DFT results

Compound, Space group, System, Method, Remark, Isotropic hyperfine parameter a(⁶⁹Ga) [MHz], Ga-69 dipolar hyperfine constant A_dip (A∥ = A_iso + 2A_dip) [MHz]
wurtzite GaN, P63mc, "Ca on Ga's site next to Si on Ga's site, charge +1, spin 1/2, about C1 symmetry, nucleus: Ga with 4 N at 1.94 to 1.95 Å, 3.38 Å from the atom with the most spin", PBEsol on HSE06 geometries, the isotropic part lacks core polarization, -15.7, 0.61